Pt4 Ta3 V1 [I4/mmm, tetragonal]
functional: r²SCAN+SOC
density of states N(E) averaged over approximately E_F ± 0.4 eV: 0.605 states/eV per atom
mixing enthalpy with respect to P4/mmm VPt and P4/mmm TaPt: 5.324 meV per atom

Ge1 La1 Ru1 Si2 [Fmm2, orthorhombic]
functional: HISS
density of states N(E) averaged over approximately E_F ± 0.4 eV: 0.285 states/eV per atom

Ca2Au2AsP [Cm]
functional: LDA
density of states N(E) averaged over approximately E_F ± 0.4 eV: 0.252 states/eV per atom
mixing enthalpy with respect to P6̄m2 CaAuAs and P6̄m2 CaAuP: -2.029 meV per atom

Ag3 Al2 In1 Y6 [Immm, orthorhombic], keeping the Mg₃Y₆Al₂In lattice
functional: GGA-PBEsol
density of states N(E) averaged over approximately E_F ± 0.4 eV: 0.801 states/eV per atom

Se3 Ta1 Te1 W1 [Pm, monoclinic]
functional: LDA
density of states N(E) averaged over approximately E_F ± 0.4 eV: 0.471 states/eV per atom

La1 Rh1 Sc2 Zn2 [I4mm, tetragonal]
functional: WC
density of states N(E) averaged over approximately E_F ± 0.4 eV: 0.847 states/eV per atom

C3 Nb1 Ta1 W1 [Fmm2, orthorhombic]
functional: HSE
density of states N(E) averaged over approximately E_F ± 0.4 eV: 0.323 states/eV per atom

Al8 La3 Sr1 [P3m1, trigonal]
functional: r²SCAN
density of states N(E) averaged over approximately E_F ± 0.4 eV: 0.568 states/eV per atom

Fe2CoSi [C2/m]
functional: r²SCAN+rVV10
density of states N(E) averaged over approximately E_F ± 0.4 eV: 0.723 states/eV per atom
spin polarization near the Fermi level: -38.38 %
largest atomic spin magnetic moment: 2.586 Bohr magnetons

Co9 Ta2 Ti1 [P3̄m1, trigonal], (0001) in-plane biaxial strain of -1.5%
functional: WC
density of states N(E) averaged over approximately E_F ± 0.4 eV: 1.151 states/eV per atom

α-Sn
functional: GGA-PBEsol
density of states N(E) averaged over approximately E_F ± 0.4 eV: 0.092 states/eV per atom
maximum zone-centre phonon frequency ω_max of the modelled cell: 183.1 cm^-1

Ag1 Cd3 [Cmmm, orthorhombic]
functional: r²SCAN
density of states N(E) averaged over approximately E_F ± 0.4 eV: 0.303 states/eV per atom
maximum zone-centre phonon frequency ω_max of the modelled cell: 153.7 cm^-1

Ag2 La1 Lu1 O2 [Imma, orthorhombic]
functional: GGA-PBEsol
density of states N(E) averaged over approximately E_F ± 0.4 eV: 0.250 states/eV per atom
maximum zone-centre phonon frequency ω_max of the modelled cell: 580.9 cm^-1

Mo2 Se5 Te3 Ti2 [P3m1, trigonal]
functional: revTPSS
density of states N(E) averaged over approximately E_F ± 0.4 eV: 0.391 states/eV per atom

La6 N1 O1 Sn2 [Fm3̄m, cubic]
functional: BEEF-vdW
density of states N(E) averaged over approximately E_F ± 0.4 eV: 0.926 states/eV per atom
maximum zone-centre phonon frequency ω_max of the modelled cell: 327.4 cm^-1
mixing enthalpy with respect to Pm3̄m La₃SnO and Pm3̄m La₃SnN: -12.85 meV per atom

Al3 Ti1 [I4/mmm, tetragonal], keeping the CrAl₃ lattice
functional: rSCAN
density of states N(E) averaged over approximately E_F ± 0.4 eV: 0.488 states/eV per atom

PdAl2 [Fm-3m]
functional: WC
density of states N(E) averaged over approximately E_F ± 0.4 eV: 0.405 states/eV per atom

Al1 As2 Ga5 N4 [P3m1, trigonal], keeping the Ga₅AlN₄P₂ lattice
functional: SCAN
density of states N(E) averaged over approximately E_F ± 0.4 eV: 0.089 states/eV per atom

N3 V2 Zr1 [P4/nmm, tetragonal]
functional: r²SCAN+SOC
density of states N(E) averaged over approximately E_F ± 0.4 eV: 0.694 states/eV per atom

Co2 Mo1 W5 [P4̄m2, tetragonal]
functional: GGA-PBEsol
density of states N(E) averaged over approximately E_F ± 0.4 eV: 1.113 states/eV per atom
spin polarization near the Fermi level: -11.88 %
isotropic shear modulus μ (Hill approximation): 139.0 GPa
Young's modulus (Voigt–Reuss–Hill average): 360.5 GPa
maximum zone-centre phonon frequency ω_max of the modelled cell: 308.7 cm^-1
largest atomic spin magnetic moment: 0.859 Bohr magnetons

Al1 C1 Mo3 N1 [P3̄m1, trigonal]
functional: GGA-PBEsol
density of states N(E) averaged over approximately E_F ± 0.4 eV: 0.791 states/eV per atom

Ir2 O8 Ti1 V1 [Immm, orthorhombic]
functional: LDA
density of states N(E) averaged over approximately E_F ± 0.4 eV: 0.440 states/eV per atom
spin polarization near the Fermi level: 17.34 %
largest atomic spin magnetic moment: 0.506 Bohr magnetons

Hf1 Nb1 Se8 Zr2 [C2/m, monoclinic], (100) in-plane biaxial strain of -1%
functional: LDA
density of states N(E) averaged over approximately E_F ± 0.4 eV: 0.360 states/eV per atom

Ba3SrCu4Sb4 [C2/m]
functional: GGA-PBEsol
density of states N(E) averaged over approximately E_F ± 0.4 eV: 0.230 states/eV per atom
maximum zone-centre phonon frequency ω_max of the modelled cell: 181.7 cm^-1
mixing enthalpy with respect to P63/mmc BaCuSb and P63/mmc SrCuSb: 3.761 meV per atom